According to r2SCAN+D3(BJ), SnHf₂S₅Te [P1, no. 1] has a minimum optical phonon frequency ω_min at the Γ point (imaginary modes negative) of 53.75 1/cm.